We ran LAK on r2SCAN geometries on β-Ga2O3 (C2/m) with La on 8.33% of the Ga sites (3.2×10²¹ cm⁻³) (periodic array of neutral dopants, site beside 6 O, at the undoped r2SCAN lattice, no spin-orbit coupling) (remark: not checked against measurements; the host is distorted throughout the cell) and found that its number of free carriers per dopant in the host's bands is 0.00.